{"formula": "Ti2Co3Sn", "sg": "P-3m1", "xc": "r2SCAN meta-GGA", "modulus of rigidity [GPa]": 96, "Young's modulus (Y) [GPa]": 243}
{"formula": "Sn5S6", "sg": "C2/m", "xc": "r2SCAN+rVV10", "modulus of rigidity [GPa]": 22, "Young's modulus (Y) [GPa]": 56}
{"formula": "Ge2Se3", "sg": "R-3m", "xc": "r2SCAN+rVV10", "modulus of rigidity [GPa]": 13, "Young's modulus (Y) [GPa]": 35, "lab value": "Ge2Se3 (amorphous): shear modulus = 8.86 GPa (glass, listed for glass transition range)"}
{"formula": "K2Ba2Te2O9", "sg": "P63/mmc", "xc": "r2SCAN meta-GGA", "modulus of rigidity [GPa]": 35, "Young's modulus (Y) [GPa]": 90}
{"formula": "HfTiInN", "sg": "P-3m1", "xc": "r2SCAN meta-GGA", "modulus of rigidity [GPa]": 100, "Young's modulus (Y) [GPa]": 246}
{"formula": "CdGe2Te3", "sg": "Immm", "xc": "r2SCAN+rVV10", "modulus of rigidity [GPa]": 31, "Young's modulus (Y) [GPa]": 79}
{"formula": "hexagonal Mg2Ni", "xc": "r2SCAN meta-GGA", "modulus of rigidity [GPa]": 32, "Young's modulus (Y) [GPa]": 84}
{"formula": "ZrNb5C6", "sg": "C2/m", "xc": "r2SCAN meta-GGA", "modulus of rigidity [GPa]": 207, "Young's modulus (Y) [GPa]": 504}
{"formula": "KNaGdNbO5", "sg": "P4/nmm", "xc": "r2SCAN meta-GGA", "modulus of rigidity [GPa]": 42, "Young's modulus (Y) [GPa]": 108}
{"formula": "Ba2Pt3", "sg": "R-3m", "xc": "r2SCAN meta-GGA", "modulus of rigidity [GPa]": 24, "Young's modulus (Y) [GPa]": 63}
{"formula": "Sr24Ca7PdO32", "sg": "R3m", "xc": "r2SCAN meta-GGA", "modulus of rigidity [GPa]": 60, "Young's modulus (Y) [GPa]": 147}
{"formula": "LiScCr2O8", "sg": "C2/m", "xc": "r2SCAN+U", "modulus of rigidity [GPa]": 32, "Young's modulus (Y) [GPa]": 77}
{"formula": "AgCdInSe3", "sg": "Cc", "xc": "r2SCAN+rVV10", "modulus of rigidity [GPa]": 13, "Young's modulus (Y) [GPa]": 36}
{"formula": "Ti3ON", "sg": "Imm2", "xc": "DFT-LDA", "modulus of rigidity [GPa]": 99, "Young's modulus (Y) [GPa]": 258}
{"formula": "CaRh6GeSb3", "sg": "P-6m2", "xc": "r2SCAN meta-GGA", "modulus of rigidity [GPa]": 65, "Young's modulus (Y) [GPa]": 173}
{"formula": "Hg3TeS2", "sg": "Cc", "xc": "r2SCAN meta-GGA", "modulus of rigidity [GPa]": 14, "Young's modulus (Y) [GPa]": 38}
{"formula": "SrZr4Se8", "sg": "R-3m", "xc": "r2SCAN+rVV10", "modulus of rigidity [GPa]": 26, "Young's modulus (Y) [GPa]": 64}
{"formula": "Y3PtAl3Ge2", "sg": "P-62m", "xc": "r2SCAN meta-GGA", "modulus of rigidity [GPa]": 57, "Young's modulus (Y) [GPa]": 144}
{"formula": "La4InSb2", "sg": "I-42d", "xc": "r2SCAN+rVV10", "modulus of rigidity [GPa]": 28, "Young's modulus (Y) [GPa]": 70}
{"formula": "GeSb2Te4", "sg": "R3m", "xc": "r2SCAN+rVV10", "modulus of rigidity [GPa]": 22, "Young's modulus (Y) [GPa]": 54}
{"formula": "ZrAsTe", "sg": "Immm", "xc": "r2SCAN meta-GGA", "modulus of rigidity [GPa]": 45, "Young's modulus (Y) [GPa]": 111}
{"formula": "BaInP", "sg": "Pnma", "xc": "r2SCAN meta-GGA", "modulus of rigidity [GPa]": 20, "Young's modulus (Y) [GPa]": 49}
{"formula": "Hg3TeI4", "sg": "Cc", "xc": "r2SCAN+rVV10", "modulus of rigidity [GPa]": 6, "Young's modulus (Y) [GPa]": 15}
{"formula": "NaGdMgWO6", "sg": "P21", "xc": "r2SCAN+U", "modulus of rigidity [GPa]": 76, "Young's modulus (Y) [GPa]": 192}